{"formula": "yttrium hexaboride", "sg": "No. 221", "xc": "optB86b-vdW", "elastic modulus C12 [GPa]": 31.3, "elastic modulus C13 [GPa]": 31.3}